Calculated properties

crystal  symmetry  method  remark  result  measured
B16MnP16Si31  C2  DFT-r2SCAN  -  bulk modulus K 123 GPa  -
(010)-oriented MoNbO4 surface  Cmmm  band alignment (HSE06, as a correction to r²SCAN+U+rVV10)  -  HSE06 CBO vs. GaAs at the lowest-energy facet -0.50 eV; VBO for holes coming from GaAs (HSE06, most stable face) -0.08 eV; barrier height min(Φ_e, Φ_h) from GaAs at the HSE06 level -0.50 eV  -
CuIn3P2S2  P-4m2  r²SCAN+rVV10  -  net magnetic moment μ 0.00 μB per atom  -
CaO6Y4  Cmcm  DFT-r2SCAN  -  E_f -3.36 eV atom⁻¹  -
rocksalt AsLa  Fm-3m  r²SCAN+rVV10  -  crystal density 6.03 g/cm^3; cohesion energy 5.48 eV atom⁻¹; DOS at the Fermi level 0.02 per eV per atom  cohesive energy 1039 kJ/mol (heats of formation)
ErV3O9  C2/c  DFT-r2SCAN  4f levels left out  computed bandgap 3.13 eV  -
CdIn4Sb4Se  R3m  DFT-r2SCAN  -  crystal density 5.54 g/cm^3; signed distance to the hull of all other phases (positive above) 19 meV atom⁻¹; cohesion energy 2.66 eV atom⁻¹  -
Li4WO5  I4  an optimally tuned hybrid (PBE-based, with a spin-orbit correction)  -  computed direct–fundamental bandgap difference (optimally tuned hybrid functional) 0.05 eV  -